Computed values

* In2SeTe (space group R-3m, rhombohedral): GAM lowest zone-centre optic mode frequency (negative when imaginary) -47.18 cm^-1
* LaPdTl (space group P31m): DFT (PBEsol) density of states within about 0.4 eV of the Fermi energy 0.635 states/eV per atom
* MgSnP2O8 (space group C2/m), Bi substituting for Sn, 1 in 4: HSEsol calculated width of the largest electronic gap close to E_F 3.054 eV, calculated energy gap between occupied and unoccupied states 1.007 eV, net spin magnetic moment per cell 1 Bohr magnetons, maximum site-projected spin moment 0.161 Bohr magnetons
* Ga3InP2Sb2 (space group P-4m2, tetragonal), neutral phosphorus-on-antimony antisite, 32-atom cell, from the pure elements: r2SCAN meta-GGA E_form -0.42 eV